Computed values

formula	space group	functional	m*_h,b [mₑ]	effective hole mass along a direction 4° from the a axis [mₑ]
monoclinic U6O11	No. 8	r²SCAN+U	7.5	19